second intermediate in the aqueous oxidation of the Si-Sb bond of SiH2(OH)-SbH2 (a cluster model of antimony-doped silicon) by peracetic acid, 3 further explicit waters, etchant at 1 mol/L, multistep oxidation; at this point: with the bond whole after the oxidant has split by ωB97M-V/SMD//B3LYP-D4 -> Si-Sb Wiberg bond order (bond to the leaving group) 0.69, intrinsic atomic orbital charge on the central Si 1.02 e, intrinsic atomic orbital charge on the leaving Sb 1.13 e